Calculated properties

crystal  symmetry  system  functional  remark  result
In$_{2}$O$_{3}$ (amorphous)  -  In atom (bonded to 5 O; 3.65 Å from the defect) at an O vacancy (charge +2; the missing O was bonded to 3 In; nearest metals In at 2.1 Å, In at 2.1 Å, In at 2.3 Å, In at 3.5 Å and In at 3.6 Å)  LAK on r2SCAN geometries  such values missed their lab check, which had only other elements; a learned potential made the glass; includes a lasting rearrangement of the glass  ¹¹⁵In quadrupolar coupling constant C_Q -261 MHz
one Bi interstitial in FSG (SiOF) with 7% F  -  charge state q = -1, lowest-energy site per supercell, averaged over supercells  r2SCAN  this method missed its lab check; the glass is a bond-switching model  nearest-neighbour distance from Bi 2.54 Å
a-Al$_{2}$O$_{3}$ (7.2 OH/nm²)  -  MoO2Cl2 adsorbed on a full inhibitor layer of aniline (bound by aniline + OH* → C6H6N* + H2O; 4.5 per nm²), less one molecule per cell,, A = 1.11 nm² per cell  transition-state theory on r2SCAN+rVV10  not checked against measurements; one patch of a glass that a learned potential made; the slab has a lower form; with estimated vibrations  250 °C rate constant for desorption as the intact molecule, as log10(k/s⁻¹) 12.2
wurtzite Al$_{0.83}$Sc$_{0.17}$N alloyed with Y at 2.08% of the cation sites  -  zero stress, single Al$_{39}$Sc$_{8}$YN$_{48}$ SQS, lowest-energy unconstrained switching path found, 48 f.u. reversed  r2SCAN+rVV10  not checked against measurements  polarisation switching barrier 76.8 meV per formula unit
stack of orthorhombic Hf0.5Zr0.5O2 between TiN(111) electrodes with 5.6 more O per nm²  -  -  LAK  one small model of the interface  net electron gain of the electrode per interface area, Bader partitioning -9.97 per nm²
amorphous indium gallium zinc oxide with an atomic ratio of In:Ga:Zn = 2:1:1  -  Ga atom (bonded to 4 O at 1.81 to 1.88 Å), defect-free, melt-quenched sample 6  r2SCAN  such values missed their lab check; a learned potential made the glass  ⁷¹Ga quadrupolar coupling constant C_Q 11.7 MHz; η$_{Q}$ 0.40
the aqueous cleavage of the Si-Si bond of Si(SiH3)2(OH)-SiH3 (a cluster model of silicon) by F⁻  -  2 further explicit waters, etchant at 1 mol/L, associative path  r2SCAN-D4/SMD//B3LYP-D4  this method missed its lab check  complexation free energy at 25 °C (reactant complex minus separated reactants) -5.4 kJ/mol; Gibbs energy of activation Δ‡G for TS1 measured from the isolated reactants (formation of the Si-F bond, 25 °C) 32.7 kJ/mol; ΔG for forming the first intermediate, an adduct, from the separate reactants at 25 °C 22.3 kJ/mol; Gibbs free energy of TS2 (Si–Si bond cleavage) relative to the separated reactants at 25 °C 48.0 kJ/mol; Gibbs energy of the 2nd intermediate with respect to the infinitely separated reactants at 25 °C (bond ruptured, new group attached to the centre) 38.3 kJ/mol; ΔG of the product complex vs. separated reactants (25 °C) -63.5 kJ/mol
monoclinic HfO2  P21/c  In on Hf's site next to a vacancy of O, charge 0, spin 1/2, on the O site with 3 Hf at a mean 2.08 Å, about C1 symmetry  PBEsol on HSE06 geometries  this charge is never the stable one  total hafnium spin population 0.26 electrons; total indium spin population 0.30 electrons; total oxygen spin population 0.44 electrons
4H-silicon carbide  P6$_{3}$mc, No. 186  interstitial Co (Co$_{i}$), 4H host, spin-1 center in the +1 charge state, close to C_3v symmetry  HSE06  -  total carbon spin population 0.19 electrons; total cobalt spin population 1.69 electrons; total silicon spin population 0.12 electrons
α-cristobalite SiO2(101) with 4.9 single silanols per nm²  -  band of the skeletal bend at Mo bonded to three N and O (mixed with the skeletal bend at C bonded to three C and N; Mo-N stretch of N bonded to C and Mo; the higher in wavenumber of 2 such; one mode per cell) at the reacting site after the step O-H* + Mo(NtBu)2(NMe2)2 → O-Mo(NtBu)2(NMe2)* + HNMe2, 1.6 nm² cell  r2SCAN+rVV10  the product may have lower forms  weight of the assigned motion in the band 32 %
aqueous-phase reaction of HF$_{2}$⁻ with Ge(GeH$_{3}$)$_{3}$-GeH$_{3}$ (Ge cluster model) that breaks the Ge-Ge bond  -  with 3 extra water molecules treated explicitly, 1 mol L⁻¹ etchant, direct pathway involving no adduct  ωB97M-V/SMD//B3LYP-D4  this method missed its lab check; no saddle was found, so a constrained structure stands in for it  free energy of TS1 (forming Ge-F, breaking Ge-Ge) relative to isolated reactants at 25 °C 163.7 kJ/mol
near-interface Si dangling bond with three C back-bonds at SiO$_{2}$/4H-SiC(11-20)  -  0.8 Å from interface 1, 4H-SiC side  r2SCAN  one site in one model; shallow levels aren't counted  most stable defect charge state at the valence-band edge of 4H-SiC 1 e; stable charge state for E$_{F}$ at the 4H-SiC conduction band minimum -1 e